First-principles data

TiMoGe4 (C2/m) by r²SCAN → color coordinate L* 78, a* coordinate in CIELAB color space 2, CIELAB b* (+ yellow, − blue) -2, metric chroma C*_ab 3
ZrMnCoSi2 (I-4m2) by r²SCAN → color coordinate L* 77, a* coordinate in CIELAB color space 1, CIELAB b* (+ yellow, − blue) 6, metric chroma C*_ab 6